Task: estimate the HSE06-D3(BJ)//r2SCAN+rVV10 result for the reaction Si4H10(g) → Si2H5* + Si2H5* (dissociative adsorption) at the two atoms of one dimer (bare Si and bare Si) on otherwise H-passivated Si(001)-2×1 surface (in-plane supercell area 2.36 nm²) (remark: r2SCAN+rVV10 missed its lab check on barriers; a lower path may exist).
Answer: surface reaction barrier from the adsorbed reactant, E_act 1.07 eV, ETS − E(separated reactants) -0.03 eV, reverse barrier 3.13 eV and overall activation energy, largest rise from any state to a later one 1.07 eV

Q: What does r2SCAN give for a pair made of a B-on-Mg substitution and the O vacancy in MgO (charge +3, Cs symmetry, local vibrational mode: the highest of 4, mainly a stretch of O-B)?
A: The fractional contribution of the defect's boron atom to the kinetic energy of the mode is 0.74, the fractional contribution to the kinetic energy of the mode from one oxygen atom located 1.40 Å from the defect boron is 0.15, the KE(O)/KE(mode) for O at 1.41 Å from defect B (higher ratio of 2 such atoms) is 0.04, the fraction of the mode's kinetic energy on an O atom 1.41 Å from the defect's B (smaller fraction of 2 such atoms) is 0.04 and the angle of the mode eigenvector to a ⟨111⟩ axis at the defect's boron atom is 24 degrees.

Task: estimate the rev-vdW-DF2 result for an antiparallel bilayer of SnSe2 in AbC AcB stacking (sites lettered from the bottom, anions in capitals, in an applied vertical field D/ε0, positive upward, atoms held fixed) (remark: not checked against measurements).
Answer: electronic contribution to the vertical polarizability per unit area over ε_0 (field derivative of the potential step) 11.00 Å

Task: estimate the r2SCAN on HSE06 geometries result for a F-on-O substitution in cubic Y₂O₃ (charge 0, spin 1/2, about C1 symmetry, nucleus: Y with 5 O at 2.21 to 2.37 Å and 1 F at 2.60 Å, with the most spin) (remark: hardly checked against measurements for such a metal; this charge is never the stable one; the orbital term is left out, and may be large; the isotropic part lacks core polarization).
Answer: isotropic HFCC of ⁸⁹Y -62.8 MHz and ⁸⁹Y dipolar hyperfine coupling constant T (A∥ = A_iso + 2T) -2.94 MHz